crystal  symmetry  case  theory  remark  result
Sr2In2O5  -  (100) film, about 14 Å thick (on the ordered crystal's own axes), with Ca for the outermost Sr  HISS  -  calculated band gap E_g 3.28 eV
Sc2IrPd3Si4  C222, orthorhombic  substitutional Ni on the Pd site (4-fold site), 1 out of 9  r2SCAN  -  lattice constant a 5.476 Å; cell parameter along the b axis 5.477 Å; unit-cell parameter c 10.50 Å; average bond length at the dopant site (4 nearest neighbors) 2.328 Å; relative change in volume per atom -1.151 %
16H polytype of CdI2  P63mc, hexagonal  2D form, layer count 3  PET-MAD-S 1.6+D3(BJ) (machine-learned potential)  -  cleaving energy 0.23 J/m2
MgNiF5  C2/c, monoclinic  neutral interstitial Mg, supercell size: 28 atoms  r²SCAN+rVV10  not the ground state  calculated maximum gap around the Fermi energy 0.984 eV; calculated ε(lowest unoccupied) − ε(highest occupied) 0.000 eV
ordered Mg0.2Zn0.8Se  I-4, tetragonal  (100) face, 18.0 Å slab  HSE06  -  surface energy γ 0.74 J/m2
Ni4Fe4CoPd5  Pm, monoclinic  -  SevenNet-l3i5 (machine-learned potential)  -  average volume per atom 12.8 Å³/atom
Cu2HgSnS4  Pmn21, orthorhombic  -  LDA  -  calculated ε(lowest unoccupied) − ε(highest occupied) 0.000 eV
MgCd4S3Se2  P1  neutral Se vacancy (next to 3 Cd and 1 Mg), 30-atom cell, from the pure elements  r2SCAN  -  ΔE_f 3.17 eV
YbZnSn  P63mc, hexagonal  (10-10) face, 8.0 Å slab  PBEsol  doubtful  DOS near E_F (about ±0.2 eV) 2.120 states/eV per atom
Ga4AlAs4Sb  R3m  -  AM05  -  calculated ε(lowest unoccupied) − ε(highest occupied) 0.000 eV
Ag3Te  P63/mmc, hexagonal  (11-20) face, 9.2 Å slab  r2SCAN  -  mean NN distance 2.832 Å; distance between the top and bottom atomic planes of the slab 8.485 Å; shortest nearest-neighbor distance 2.763 Å
Nb10Si6C  P-31m  neutral Nb vacancy (site 3 of 3), 34-atom cell, from the pure elements  rMS-RPBEl  doubtful: it includes the strain energy of another functional's geometry  ΔE_f 3.88 eV
Zn3GeTe2F6  C2, monoclinic  neutral O interstitial, supercell size: 36 atoms  HSE06  -  greatest distance moved by any host atom 1.308 Å
Nb2FeB2  P4/mbm, tetragonal  neutral interstitial B, supercell size: 30 atoms  PBEsol+DMFT  -  largest persistent d-electron local moment in the paramagnet 1.636 μ_B; maximum short-time (τ = 0) d-shell moment 2.179 μ_B
HfZrCN  I-4m2, tetragonal  substitutional P on the C site, 1 out of 8  HSE06  -  DOS near E_F (about ±0.4 eV) 0.211 states/eV per atom
Na2PbMnBr6  R3, rhombohedral  neutral missing Na atom (site 2 of 2), 30-atom host supercell, chemical potentials taken from the elemental phases  PBEsol  -  ΔE_f 3.11 eV
MgBi4O8  P1  Se substituting for Bi (site 3 of 4), 1 in 8  PBEsol  -  substitutional energy 0.68 eV
Pt2Al  Fm-3m, cubic  -  HSE06  -  DOS near E_F (about ±0.4 eV) 0.235 states/eV per atom
PtNi4CuAl4  Amm2  -  PET-OMat-S (machine-learned potential)  -  average volume per atom 12.4 Å³/atom
V2CrB6  P6/mmm, hexagonal  (10-10) face, 8.9 Å slab  PBEsol  -  surface energy γ 3.45 J/m2
CsNaZnS2  C2/c, monoclinic  -  LDA  -  average electron effective mass 0.24 mₑ
Zr5TiN6  P-3m1, trigonal  substitutional Sn on the Ti site, 1 out of 4  HISS  -  DOS near E_F (about ±0.4 eV) 0.281 states/eV per atom
Ba3IrO6  C2/m  (010) surface, 12.0 Å film  HSE06  not the ground state  E_vac − E_CBM 3.14 eV
Ca2PbI6  P-31m, trigonal  neutral missing I atom, supercell size: 27 atoms  TM  -  net spin magnetisation per cell 0.999 μ_B; maximum local spin moment 0.253 μ_B
2H beta-GaSe  -  substitutional Ti on the Ga site, 1 out of 16  HSE06+D3(BJ)  doubtful: it includes the strain energy of another functional's geometry  substitutional energy 0.96 eV
Ag3CuAl2  P4mm, tetragonal  (110) face, 4.3 Å slab  LDA  doubtful: it includes the strain energy of another functional's geometry  surface energy γ 1.28 J/m2
Co4Ni3  P63/m, hexagonal  (0001) face, 5.9 Å slab  r2SCAN  -  mean NN distance 2.412 Å; distance between the top and bottom atomic planes of the slab 3.941 Å; shortest nearest-neighbor distance 2.398 Å
CdHg2SeTe2  Cmc21, orthorhombic  (010) face, 11.7 Å slab  r2SCAN  -  E_vac − E_CBM 4.44 eV
Ba6O5F  C2/m, monoclinic  substitutional Se on the O site (site 2 of 3), 1 out of 15  optPBE-vdW  doubtful: it includes the strain energy of another functional's geometry  substitutional energy 2.74 eV
Ti2HgBr4  C2/m, monoclinic  (010) face, 3.4 Å slab  PBEsol  -  E_vac − E_CBM 3.64 eV
Ta2Ti3C5  Immm  (010) surface, 4.4 Å film  r2SCAN  -  WF 3.42 eV
InAl2As3  Pmn21  Pb substituting for In, 1 in 4  HSE06  doubtful  substitutional energy 1.57 eV